DFT results

| Formula | Space group | Case | Theory | Volume [Å³/atom] |
|---|---|---|---|---|
| TiWO5 | Amm2 | +1.2% biaxial strain in the (010) plane | DFT (PBE) | 14 |